With PBEsol, we obtain for a (11-20) film of Mg2InN (about 8 Å thick (on the ordered crystal's own axes), with Tl for the outermost In) (remark: doubtful) a DOS near E_F (about ±0.2 eV) of 0.283 states/eV per atom.

With HSEsol, we obtain for the (100) As2CaCu2 surface (space group P4/nmm) (6.2 Å film) a DOS near E_F (about ±0.2 eV) of 0.420 states/eV per atom.

With WC, we obtain for the (110) AuPt3Zn4 surface (space group P4/mmm) (6.0 Å film) (remark: doubtful) a DOS near E_F (about ±0.2 eV) of 0.365 states/eV per atom.

With WC, we obtain for a (11-20)-oriented film of CoIn2NiSb2 (about 9 Å thick ({110} on the underlying cubic axes), with Ag for the outermost Co) a DOS near E_F (about ±0.2 eV) of 0.364 states/eV per atom.

Calculations on the (100) Co3Ni3Pd surface (space group I4mm) (3.8 Å film) with PBEsol yield a DOS near E_F (about ±0.2 eV) of 1.321 states/eV per atom, a degree of spin polarisation around E_F of -76.75 % and a highest spin magnetic moment among all atomic sites of 1.960 μB.

Calculations on the (110) Pt3S2Se2Te2 surface (space group C2/m) (11.0 Å film) with PBEsol yield a DOS near E_F (about ±0.2 eV) of 0.449 states/eV per atom.

With PBEsol, we obtain for the (001) NpS2 surface (space group P4/nmm) (7.5 Å film) a DOS near E_F (about ±0.2 eV) of 1.853 states/eV per atom, a degree of spin polarisation around E_F of 87.33 % and a highest spin magnetic moment among all atomic sites of 3.558 μB.

With MS1, we obtain for BaGaIrSr (space group R3m) a DOS near E_F (about ±0.2 eV) of 0.783 states/eV per atom and a mean magnitude of the group velocity on the Fermi surface of 2.706 10⁵ m/s.

Calculations on the (101) surface of MgLa2Cu2 (space group P4/mbm) (3.5 Å film) with vdW-DF-C09 yield a DOS near E_F (about ±0.2 eV) of 1.459 states/eV per atom.

With TM, we obtain for the (10-10) IrRh2Sc3Sn3 surface (space group P-62m) (12.8 Å film) a DOS near E_F (about ±0.2 eV) of 0.707 states/eV per atom.

Calculations on the (110) surface of MoPt (space group Pmma) (7.0 Å film) with HSE06 yield a DOS near E_F (about ±0.2 eV) of 0.706 states/eV per atom.

Calculations on the (110) Al5Co4Nb surface (space group P4/mmm) (8.0 Å film) with PBEsol yield a DOS near E_F (about ±0.2 eV) of 0.704 states/eV per atom.

Calculations on a sheet of H2CoO2 (space group P-3m1) (3 layers) with rMGGAC (remark: doubtful: the run may have ended in a false, metastable or unconverged electronic or spin state) yield a DOS near E_F (about ±0.2 eV) of 0.942 states/eV per atom.

Calculations on Au2InSn (space group Pmmn) with HSE06 yield a DOS near E_F (about ±0.2 eV) of 0.287 states/eV per atom.

With r²SCAN+SOC, we obtain for the (11-20) Ta2W surface (space group P-3m1) (9.1 Å film) a DOS near E_F (about ±0.2 eV) of 0.964 states/eV per atom.

With v2-sregTM, we obtain for a (110)-oriented film of AgAuHf (about 8 Å thick) a DOS near E_F (about ±0.2 eV) of 0.592 states/eV per atom.

With HSE06, we obtain for the (110) Co4Ni3Ru surface (space group Pmm2) (6.1 Å film) a DOS near E_F (about ±0.2 eV) of 0.209 states/eV per atom, a degree of spin polarisation around E_F of -3.56 % and a highest spin magnetic moment among all atomic sites of 2.244 μB.

Calculations on the (100) surface of IrB (space group Cmcm) (8.1 Å film) with r²SCAN+SOC yield a DOS near E_F (about ±0.2 eV) of 0.284 states/eV per atom.

Calculations on the (100) Fe7Ir surface (space group I4/mmm) (8.0 Å film) with r²SCAN+rVV10 yield a DOS near E_F (about ±0.2 eV) of 0.727 states/eV per atom and a highest spin magnetic moment among all atomic sites of 3.104 μB.

With HSE06, we obtain for the (010) PdPt4Zr surface (space group Cmcm) (11.9 Å film) a DOS near E_F (about ±0.2 eV) of 0.496 states/eV per atom.

Calculations on the (100) CuIr surface (space group C2/m) (10.7 Å film) with vdW-DF yield a DOS near E_F (about ±0.2 eV) of 1.247 states/eV per atom.

With HSE06, we obtain for Hf4Se (space group I-42d) a DOS near E_F (about ±0.2 eV) of 0.179 states/eV per atom.

Calculations on the (101) surface of PtAuSn4 (space group P4/mmm) (7.6 Å film) with N12 (remark: doubtful) yield a DOS near E_F (about ±0.2 eV) of 0.399 states/eV per atom.

Calculations on the (11-20) CoNi2Pt2Si4 surface (space group P3m1) (7.8 Å film) with HISS yield a DOS near E_F (about ±0.2 eV) of 0.323 states/eV per atom.